First-principles data

According to r²SCAN, Ge substituting for Al (11-fold site) in delta-Pd2Al3 (space group P-3m1) (1 in 27) has a lattice constant a of 4.221 Å, a unit-cell edge length c of 5.157 Å, an average distance from the dopant site to its 11 nearest neighbors of 2.816 Å and a ΔV/V (per-atom volumes) of 0.086 %.
At the r²SCAN level, a neutral W vacancy in Nb6WZn (space group I4/mmm) (32-atom cell) shows an average nearest-neighbor outward relaxation at the defect site of -0.046 Å and a maximum host-atom displacement of 0.074 Å.
According to r²SCAN, the (100) surface of NbSiSb (space group P4/nmm) (9.1 Å film) has a work function of 4.38 eV.
At the LDA level, the point defect C_i^0 in AgCu9 (space group Cmmm) (50-atom supercell, Cu-rich conditions) (remark: doubtful: it includes the strain energy of another functional's geometry) shows a formation enthalpy of 2.22 eV.
According to PBEsol, the point defect V_O^0 in calcite-type titanium(III) borate (40-atom supercell, referenced to the pure elements) has a formation enthalpy of 6.31 eV.
According to HISS+SOC, the Zr2PtSi2 (100) surface (space group P4/mbm) (6.3-Å-thick slab) has an ionization energy of 3.94 eV.
According to r²SCAN+SOC, the point defect V_Al^0 (next to 6 Al and 6 Zr) in Zr2Ta2AlC3 (space group P3m1) (48-atom supercell, referenced to the pure elements) has a formation enthalpy of 3.18 eV.
According to vdW-DF3-opt1, CsRbNbI6 (space group F-43m) has a formation energy from the elements of -1.31 eV atom⁻¹.
According to LDA, the AgTlS (010) surface (space group Pnma) (4.3-Å-thick slab) has a CBM depth below vacuum of 2.93 eV.
According to PBEsol, the point defect W_Ca in cubic antiperovskite Ca3GeO (space group Pm-3m) (1 in every 24 substituted) (remark: doubtful) has a ΔE_sub of 5.41 eV.
According to rev-vdW-DF2, Pt3TeSe2S3 (space group Cm) has a formation energy from the elements of -0.41 eV atom⁻¹.
According to HSE06, MgZnHf2N4 (space group C2) has a V/N of 13.7 Å^3/atom.